Formula & Space group & Case & Theory & Remark & Result \\
\hline
NbAl$_3$(213) & I4/mmm, No. 139 & outer planes as cut: Nb/Al/Al/Al at depths of 0.0/0.4/0.7/1.1 Å, axes: 3.8 × 3.8 × 8.6 Å & r2SCAN+rVV10//rev-vdW-DF2 & not checked against measurements & surface formation energy (at mid-range chemical potentials) 2.80 J/m^2 \\
rutile SnO$_2$ & P4$_2$/mnm, No. 136 & point defect W$_\text{Sn}$, net charge +2 per defect, number density 1 x 10^20/cm^3, scattering by free charge carriers excluded & HSE06 (partly with r2SCAN force constants) + T-matrix and Boltzmann transport & the same calculation in r2SCAN missed its lab check on dopants that give free carriers; the defect's scattering is probably a little low; the change in the bonds probably reaches beyond the atoms calculated & mean inverse phonon lifetime at 1.5 THz from defect-induced force-constant changes alone 1.2 ns⁻¹; mean inverse phonon lifetime at 2 THz from defect-induced force-constant changes alone 13 ns⁻¹; mean inverse phonon lifetime at 3 THz from defect-induced force-constant changes alone 63 ns⁻¹; mean inverse phonon lifetime at 4 THz from defect-induced force-constant changes alone 69 ns⁻¹; mean inverse phonon lifetime at 6 THz from defect-induced force-constant changes alone 64 ns⁻¹; mean inverse phonon lifetime at 8 THz from defect-induced force-constant changes alone 110 ns⁻¹ \\
amorphous Ga2O3 & - & H atom (neighbours Ga at 1.58 Å (which has 3 O); nearest O at 2.79 and 2.94 Å) at an O vacancy holding one H (charge 0; as H on metal; the missing O was bonded to 3 Ga; nearest metals Ga at 1.9 Å, Ga at 2.0 Å, Ga at 2.4 Å, Ga at 3.4 Å and Ga at 3.6 Å) & HSE06 on r2SCAN geometries & a learned potential made the glass; it may ionize in a larger cell; this form is never the stable one in HSE06 & s contribution to the local spin moment in the PAW sphere -0.010 electrons \\
hydrolytic cleavage of the silicon–nitrogen bond of the SiCN model compound Si(CH$_2$SiH$_3$)(OH)$_2$-NHSiH$_3$ by H$_3$O⁺ in aqueous acid & - & plus 3 explicit H2O, etchant conc. 1 M, proceeding associatively & ωB97M-V/C-PCM//B3LYP-D4 & this method missed its lab check; ωB97M-V's Si-N barriers are far below those from measured etch rates & activation free energy at 25 °C (largest rise from the reactants or any earlier minimum) 44.0 kJ mol⁻¹; log10 of the pseudo-first-order Eyring rate constant per bond in s⁻¹ at 25 °C and 1 mol/L etchant 5.1 \\
elementary step CH$_2$NCC* → CH$_2$* + CCN* on NiSi(111) with mixed Ni/Si termination & - & - & harmonic transition-state theory on rev-vdW-DF2 & this method missed its lab check on barriers & log10 of the forward rate constant in s⁻¹ at 200 °C 1.0; log10 of the forward rate constant in s⁻¹ at 300 °C 3.4; log10 of the forward rate constant in s⁻¹ at 400 °C 5.2; log10 of the reverse reaction rate per site in s⁻¹ at unit coverages and 300 °C -4.0 \\
bare copper(111) & - & reaction RuO4 → RuO4* (between the inhibitors) at a full inhibitor layer of 1,2,4-triazole (bound by triazole → C2H2N3* + ½ H2; 5.4 per nm²), 1.48 nm² supercell, gas pressure 10 Pa & transition-state theory on optB88-vdW//r2SCAN+rVV10 & not checked against measurements; a structure isn't fully relaxed; from a constrained structure, not a true saddle; the inhibitors move aside, over an unknown barrier; the top may be a constrained point on the way into the layer; with estimated vibrations & log10 of the reverse rate constant in s⁻¹ at 250 °C 0.6 \\
tetragonal (P42/nmc) ZrO2 with Si on 6.25% of the cation sites & - & clamped to the polar phase's (001) plane at -3% biaxial strain, in its own lowest orientation, one quasi-random Zr30Si2O64 cell & DFT (LDA) & the same calculation in r2SCAN+rVV10 missed its lab check; the tetragonal cell is distorted, and is tetragonal only on average & total energy difference with respect to the Pca2_1 ferroelectric film -73.5 meV per formula unit \\
gaseous Cu(hfac)2(CO) & - & hfac: hexafluoroacetylacetonato & PBE0-D3(BJ) & - & Cu-O bond length (central atom to ligand) 1.921 Å; Cu-C bond length (central atom to ligand) 2.708 Å; IAO charge on the central Cu 1.30 e; net atomic charge of the central copper atom by Bader partitioning 1.29 e \\
CH$_2$C(CH)O(ads) → CH$_2$C(C)O(ads) + H(ads) on the Rh(111) surface & - & - & harmonic transition-state theory on optB88-vdW//rev-vdW-DF2 & the same calculation in rev-vdW-DF2 missed its lab check on barriers & log10 of the forward rate constant in s⁻¹ at 200 °C 10.1; log10 of the forward rate constant in s⁻¹ at 300 °C 10.8; log10 of the forward rate constant in s⁻¹ at 400 °C 11.3; log10 of the reverse reaction rate per site in s⁻¹ at unit coverages and 300 °C 9.9 \\
ZnSe & F-43m, No. 216 & substitutional Fe solute on the Zn site at a coherent (111) twin boundary, rotational twin, defect charge q = +1 & DFT (r2SCAN) & - & m_Fe at the fault-plane nearest site 3.77 μ_B; magnetic moment of the iron atom at a site remote from the fault plane 3.77 μ_B \\
interstitial H near the interface of amorphous Al2O3 on β-Ga2O3(-201) & - & 5.3 Å into the amorphous Al2O3 from interface 1, bonded to 1 O at charge +1, bonded to 2 Al at charge -1 & HISS & one site in one model; one charge is only metastable; the same calculation in HSE06 missed its lab check & (+1/0) trap energy level above the β-Ga$_2$O$_3$ valence band (E$_T$ − E$_V$) 7.28 eV \\
B migration along a Σ3 [1-10](111) symmetric tilt boundary of bcc-Mo & - & - & DFT (r2SCAN) & this method missed its lab check & energy of the segregated solute minus that at its most stable site in bulk Mo -2.84 eV \\